Simulation summary

1. amorphous Ga-Zn-O with Ga:Zn = 5:1, metal with a share of the trapped electrons at interstitial H (charge -1; with two electrons trapped on metals): HSE06 on r2SCAN geometries (remark: such values missed their lab check; a learned potential made the glass; some sites may ionize in a larger cell; some sites include a lasting rearrangement of the glass; most sites are probably less stable than at charge +1) size of the quadrupole coupling C_Q of ⁷¹Ga (mean over 12 sites where that is Ga) 30.0 MHz, size of the quadrupole coupling C_Q of ⁷¹Ga (lowest of 12 sites where that is Ga) 19.2 MHz, size of the quadrupole coupling C_Q of ⁷¹Ga (highest of 12 sites where that is Ga) 38.8 MHz, scatter (1σ) of the size of the quadrupole coupling C_Q of ⁷¹Ga (over 12 sites where that is Ga) 5.6 MHz
2. Si(100)(2×1)-H, one H atop each dimer atom, etch step (*Si)SiCl3 + HCl(g) → *SiH + SiCl4(g) (HCl breaking the last Si-Si back bond; once the site has reacted with 2 HCl), 1.18 nm² surface cell: r2SCAN+rVV10 (remark: other bonds change too) zero-point correction to the activation barrier (from the adsorbed state) -0.07 eV, zero-point correction to the transition-state energy (relative to the separated reactants) -0.05 eV, zero-point correction to the reaction energy (from the separated reactants to the separated products) 0.05 eV
3. interstitial hydrogen in amorphous indium gallium zinc oxide (In:Ga:Zn = 1:1:4), charge state +1, H forms a hydroxyl on an O with three Zn neighbours (1.97, 2.07, 2.09 Å), nearest other O 1.91 Å from H: r²SCAN (remark: a learned potential made the glass; this method's wavenumbers just missed their lab check) harmonic O-H stretch wavenumber 3590 cm-1, O-H bond length 0.970 Å, Bader charge of H 0.58 e
4. polar orthorhombic (Pca21) Hf0.5Zr0.5O2 with Y on 6.25% of the cation sites and compensating vacancies on 1.56% of the O sites, clamped to the polar phase's (001) plane at +1% biaxial strain, in its own lowest orientation, one quasi-random Hf15Zr15Y2O63 cell: DFT-LDA (remark: not checked against measurements) calculated band gap (counting any defect levels) 3.4 eV